Computed values

compound, symmetry, method, magnetic moment [μB/atom]
Tl2HfCl6, "Fm-3m, #225", r2SCAN, 0.00
anti-Ruddlesden-Popper Ba4Bi2O, -, r2SCAN, 0.00
TaNb2O3, "P4/mmm, #123", r2SCAN, 0.00
InSbO4, "Cmmm, #65", r2SCAN, 0.00
HfPdAu2, "Pmmn, #59", r2SCAN, 0.00
Ag2BeSiTe4, I-4, r2SCAN, 0.00
TaNS, "Pmmn, #59", r2SCAN, 0.00
KAuTe, "P63/mmc, #194", r2SCAN+rVV10, 0.00